Computed values

When the (001) surface of Ag2Sn3Se4 (C2/m) (ending in Ag over Se, from the bulk band edges) is calculated with r2SCAN+rVV10, the ionization energy is 5.06 eV.